Simulation summary

According to optB88-vdW//rev-vdW-DF2, CH3 adsorbed on Mo(110) in the presence of 1.7 preadsorbed ethylbenzene molecules per nm² (1.75 nm² cell, PhEt: ethylbenzene) (remark: the same calculation in rev-vdW-DF2 missed its lab check on clean surfaces; the search may have missed a lower arrangement of the layer; the clean surface's cell may differ in width) has an E_ads − E_ads(clean surface), positive if weaker of 0.06 eV.
At the r2SCAN+rVV10//rev-vdW-DF2 level, NH2NH coadsorbed with acac on Ru(0001) (acac preadsorbed at 2.5 nm⁻²) (1.59 nm² cell, acac: acetylacetonate) (remark: the same calculation in rev-vdW-DF2 missed its lab check on clean surfaces; the clean surface's cell may differ in width) shows an E_ads − E_ads(clean surface), positive if weaker of 0.71 eV.